DFT results

Crystal & Case & Theory & Remark & E$_{vac}$ − E$_{CBM}$ [eV] \\
\hline
gallium(II) selenide & 2D slab & rev-vdW-DF2 & - & 4.27 \\
chromium sulfide chloride & 2D slab, 2L, θ = 180°, Cl atop Cl & rVV10 & doubtful & 5.44 \\
Te$_2$As$_2$S & 2D slab, 2L, parallel orientation, Te eclipsing Te & LDA & - & 4.33 \\
Po$_3$Bi$_2$ & 2D slab, bilayer, one layer rotated by 180°, Po over deeper-lying Po & TM & - & 4.41 \\
VSe$_2$H & 2D slab & HSE06+D3 & - & 3.98 \\
boron monoselenide & 2D slab & rVV10 & - & 3.14 \\
Sc2Se3 & sheet, two layers, parallel, Se over Se & LDA & - & 5.14 \\
MgSnSi$_2$O$_6$ & 2D slab & r²SCAN & doubtful & 0.56 \\